Calculated properties

When Mn5SnO12 [C2/m] is calculated with r2SCAN+U+rVV10, the largest phonon band gap is 15 cm-1.